Within r2SCAN+SOC, a neutral V_C center (next to 1 Mo, 2 W and 3 Zr) in Zr₂WMoC₄ (space group P2/m) (supercell size: 32 atoms, reference: pure elements) (remark: doubtful: it includes the strain energy of another functional's geometry) is found to have a defect formation energy of 0.33 eV.